Simulation summary

Rh6TmSi4 (space group P-6m2)
functional: r2SCAN meta-GGA
incompressibility: 223 GPa

zincblende gallium(III) phosphide
functional: r2SCAN meta-GGA
crystal density: 4.13 g cm⁻³
decomposition energy (negative if stable): -459 meV per atom
cohesive energy per atom: 3.64 eV/atom
measured: density = 4.13 g/cm³ (theoretical density), cohesive energy = 3.56 eV per atom

Y5TlTe4 (space group I4/m)
functional: r2SCAN meta-GGA
formation enthalpy: -1.38 eV/atom

MgTi2O10P2 (space group P2_1/c)
functional: r2SCAN, on the structure from r2SCAN0
r2SCAN electronic dielectric constant ε_∞: 3.56

Pd4GeSb (space group Pnma)
functional: r2SCAN meta-GGA
crystal density: 10.51 g cm⁻³
decomposition energy (negative if stable): 13 meV per atom
cohesive energy per atom: 4.28 eV/atom
Fermi-level density of states: 0.31 per eV per atom

rocksalt manganese monoxide (space group Fm-3m)
functional: Boltzmann equation in r2SCAN+rVV10
r2SCAN+vdW average phonon linewidth-to-frequency ratio at 300 K: 5.8 %

ZrCuGeAs (space group P4/nmm)
functional: r2SCAN meta-GGA
red-green coordinate a* minus yellow-blue coordinate b*: -5.3

Cu2K2Te5 (space group Cmcm)
functional: Meep, on r2SCAN+rVV10
ER of the wire-grid polarizer (WGP) at 248 nm: 34.4 dB
WGP transmission T (λ = 248 nm): 44 %

Mg2Si2AsP3 (space group C2)
functional: strained cells' stresses (r2SCAN)
longitudinal elastic constant c_l (input to AMSET): 123 GPa

Nb2CH (10-12) (space group P3m1)
functional: r2SCAN meta-GGA
surface formation energy: 2.26 J m-2

Sn2InNa (space group P2_12_12_1)
functional: TASK
calculated difference between the minimum direct gap and the fundamental gap with the TASK functional: 0.24 eV

CdHgMg2Se4 (001) (space group I-42m)
functional: r2SCAN+rVV10
surface formation energy: 0.46 J m-2

BiSbS3 (space group Pnma)
functional: HSE06+D3
formation enthalpy: -0.36 eV/atom

Sn2Ti3O10 (space group Cmm2)
functional: r2SCAN meta-GGA
crystal density: 5.40 g cm⁻³
decomposition energy (negative if stable): 36 meV per atom
cohesive energy per atom: 5.97 eV/atom

Al2Ir2La (111) (space group P4/nmm)
functional: r2SCAN meta-GGA
surface formation energy: 1.65 J m-2

hexagonal PbPt
functional: r2SCAN meta-GGA
calculated VBM–CBM gap: 0.00 eV